Within r2SCAN meta-GGA, intermetallic Ta$_4$NbW (space group Amm2, no. 38) is found to have a Ta–neighbour distance averaged over the 8 closest atoms of 2.844 Å.